{"compound": "beta-silicon nitride", "space_group": "P6₃/m, No. 176", "system": "defect pair of B replacing Si and C replacing Si, charge +1, spin 1, about Cs symmetry, nucleus: N with 3 Si at 1.73 to 1.75 Å, 2.79 Å from the atom with the most spin, mean of 2 alike", "method": "r2SCAN on HSE06 geometries", "¹⁴N quadrupole coupling constant e²qQ/h [MHz]": -1.90, "net unpaired spin inside the atomic Voronoi polyhedron [electrons]": 0.060}
{"compound": "α-quartz SiO2", "space_group": "P3221", "system": "Ga on Si's site next to N on O's site, charge -1, spin 1/2, about C1 symmetry, nucleus: N with 1 Si at 1.69 Å and 1 Ga at 1.87 Å, part of the defect and with the most spin", "method": "r2SCAN on HSE06 geometries", "¹⁴N quadrupole coupling constant e²qQ/h [MHz]": 5.61, "net unpaired spin inside the atomic Voronoi polyhedron [electrons]": 0.899}
{"compound": "wurtzite gallium nitride", "space_group": "P6₃mc, No. 186", "system": "defect pair of Ge replacing Ga and a missing Ga atom, charge -1, spin 1/2, about Cs symmetry, nucleus: N with 3 Ga at 1.92 Å, with the most spin", "method": "r2SCAN on HSE06 geometries", "¹⁴N quadrupole coupling constant e²qQ/h [MHz]": 3.55, "net unpaired spin inside the atomic Voronoi polyhedron [electrons]": 0.781}
{"compound": "monoclinic hafnium oxide", "system": "defect pair of H in an interstitial position and N in an interstitial position, charge -1, spin 1/2, about C1 symmetry, nucleus: N with 1 H at 1.01 Å and 3 Hf at 2.21 to 2.32 Å, part of the defect and with the most spin", "method": "DD-PBE0 on HSE06 geometries", "remark": "this charge is never the stable one; the sign means little, as η is near 1", "¹⁴N quadrupole coupling constant e²qQ/h [MHz]": -2.90}
{"compound": "wurtzite aluminum nitride", "system": "C replacing Al, charge -2, spin 1/2, about Cs symmetry, nucleus: N with 1 C at 1.53 Å and 3 Al at 1.88 to 1.95 Å, 1.53 Å from the atom with the most spin, mean of 2 alike", "method": "r2SCAN on HSE06 geometries", "remark": "this charge is never the stable one", "¹⁴N quadrupole coupling constant e²qQ/h [MHz]": 2.87, "net unpaired spin inside the atomic Voronoi polyhedron [electrons]": 0.059}
{"compound": "Si2N2O", "space_group": "Cmc21", "system": "C on N's site next to a vacancy of O, charge 0, spin 1/2, about C1 symmetry, nucleus: N with 3 Si at 1.72 to 1.73 Å, 2.8 Å from the atom with the most spin", "method": "r2SCAN on HSE06 geometries", "¹⁴N quadrupole coupling constant e²qQ/h [MHz]": -1.99, "net unpaired spin inside the atomic Voronoi polyhedron [electrons]": 0.039}
{"compound": "c-silicon", "system": "defect pair of a substitutional Sb impurity and N in an interstitial position, charge +1, spin 1/2, about Cs symmetry, nucleus: N with 3 Si at 1.73 to 1.77 Å, part of the defect, 1.73 Å from the atom with the most spin", "method": "r2SCAN on HSE06 geometries", "remark": "sensitive to the k-mesh", "¹⁴N quadrupole coupling constant e²qQ/h [MHz]": -2.47, "net unpaired spin inside the atomic Voronoi polyhedron [electrons]": 0.022}
{"compound": "wurtzite zinc oxide", "space_group": "P6₃mc, No. 186", "system": "defect pair of N replacing O and a missing Zn atom, charge +1, spin 1, about C1 symmetry, nucleus: N with 1 O at 1.24 Å and 3 Zn at 2.14 to 2.19 Å, part of the defect and with the most spin", "method": "r2SCAN on HSE06 geometries", "¹⁴N quadrupole coupling constant e²qQ/h [MHz]": 1.99, "net unpaired spin inside the atomic Voronoi polyhedron [electrons]": 0.841}
{"compound": "h-boron nitride", "space_group": "P6₃/mmc, No. 194", "system": "missing N atom, at the measured lattice, charge 0, spin 1/2, about Cs symmetry, nucleus: N with 3 B at 1.44 to 1.45 Å, 4.38 Å from the atom with the most spin, mean of 2 alike", "method": "r2SCAN on HSE06 geometries", "¹⁴N quadrupole coupling constant e²qQ/h [MHz]": -0.03, "net unpaired spin inside the atomic Voronoi polyhedron [electrons]": 0.009}